Within r2SCAN, LiLaAg2 (R-3m) (remark: without LO-TO splitting) is found to have a top optical phonon of 350 cm-1.

Within HSE06, Sc2In2AlN5 (R-3m) is found to have a volume of 11.2 Å³/atom.